DFT results

Task: estimate the HSE06@PBE result for a nanosheet of WMoSe3Te (space group Pmc2_1, #26) (layer count 2).
Answer: calculated smallest direct gap 1.506 eV

Task: estimate the r2SCAN result for the (100) surface of matlockite-type BaFI (11.5 Å thick layer).
Answer: calculated smallest direct gap 4.336 eV

Q: What does PBE+D3 give for the (0001) surface of α-Ga2O3 (4.5 Å thick layer)?
A: The calculated smallest direct gap is 2.491 eV.
When bulk Ga2O3 (corundum, R-3c) is measured, the smallest direct gap is 5.32 eV.

Task: estimate the PBE0 result for the (100) surface of loellingite FeAs2 (7.9 Å thick layer).
Answer: calculated smallest direct gap 0.418 eV